Computed values

## adsorbate-free Al (111) facet, surface Al atom (bonded to 8 Al, and to O of the adsorbate; level with the adsorbate-free surface's top heavy atom; one of 2 alike) beside the adsorbed product of the step OMe* → H2C=O* + H* (earlier: OMe is adsorbed alone), surface coverage 0.91 nm⁻²
r2SCAN+rVV10 results
remark: the product may have lower forms
smallest bond length d(Al–Al): 2.71 angstrom
maximum Al–Al bond length: 2.89 angstrom
r(Al_surf–O_ads): 1.87 angstrom